Computed values

Au5 Ca6 Ge1 in Cmmm, neutral Au vacancy, 2b position, fractional coordinates (0.5, 0, 0), gold-rich conditions | r2SCAN | formation energy 1.26 eV
BN in F-43m, self-trapped electron | r2SCAN (remark: no self-trapped carrier was found) | trapping energy 0.00 eV
F4 H8 N2 O1 V1 in Pna21, (010)-oriented surface, H-terminated, with H (out of NH2), NH (out of NH2) and F beneath, from the bulk band edges | HSE06 | ionization energy 5.56 eV
YCrSeO6 in P-31c, (10-12) surface, ending in O over 2 O, O, CrSe and 2 O, from the bulk band edges | HSE06 | electron affinity 3.76 eV
In2 S6 Zn3 in P3m1, S vacancy, at (0, 0, 0.56) on Wyckoff site 1a, growth optimized to form this defect | r²SCAN+rVV10 with HSE06 band edges (remark: further charges may be stable; The perfect crystal gains by a distortion that a defect or a carrier set off in another calculation, so it is probably unstable at 0 K, and these numbers are for the undistorted form) | formation energy with Fermi level in mid gap 1.56 eV
Sc2Te3 in Immm, (011) surface, ending in Te over Sc, Te and Sc | r²SCAN+rVV10 | surface energy 0.41 J/m²
Cl6 Li1 Nb1 in R-3, Cl vacancy | r²SCAN+rVV10 with HSE06 band edges (remark: further charges may be stable; The perfect crystal gains by a distortion that a defect or a carrier set off in another calculation, so it is probably unstable at 0 K, and these numbers are for the undistorted form) | zero phonon line (hole capture at charge 0) 2.31 eV | relaxation energy (hole capture at charge 0) 0.55 eV | mean phonon energy (hole capture at charge 0) 37 meV | lower bound on the Huang Rhys factor (hole capture at charge 0) 14.7 | classical barrier to nonradiative capture (hole capture at charge 0) 1.43 eV | emission peak if radiative (hole capture at charge 0) 1.77 eV
Ca1 Cu1 O4 Rh1 in Imma, (011)-oriented surface, O-terminated, with 2 O beneath and, on the other side, O-terminated, with Cu2Rh beneath | r2SCAN | mean surface energy 1.49 J/m² | mean tensile surface stress averaged over directions -0.2 N/m